{"compound": "Ba2TiNbO6", "space_group": "P4/mmm", "method": "MACE-MPA-0 (machine-learned potential)", "polycrystalline shear modulus in the Voigt-Reuss-Hill approximation [GPa]": 87.55, "Young's modulus (Voigt–Reuss–Hill average) [GPa]": 221.7, "single-crystal elastic constant C11 [GPa]": 285.7, "single-crystal elastic constant C12 [GPa]": 96.83, "single-crystal elastic constant C13 [GPa]": 98.67, "single-crystal elastic constant C33 [GPa]": 262.9}
{"compound": "Sc2AlSb", "space_group": "Cmcm", "method": "MACE-MPA-0 (machine-learned potential)", "remark": "without LO-TO splitting", "highest-frequency Γ mode without LO–TO splitting [1/cm]": 307}
{"compound": "KVHFI2", "space_group": "Pmmm", "method": "optB88-vdW", "net magnetic moment μ [μB per atom]": 0.33}
{"compound": "CdSiO3", "space_group": "P21/c, No. 14", "system": "-1% uniaxial strain along [010]", "method": "DFT-PBEsol", "lowest zone-center optical phonon frequency (negative if imaginary) [1/cm]": 39.41, "mean electronic dielectric constant ε∞": 3.415, "long-wavelength index of refraction (isotropic average)": 1.848, "measured": "unstrained CdSiO3 (orthorhombic): refractive index 1.739 (at 589 nm, single value)"}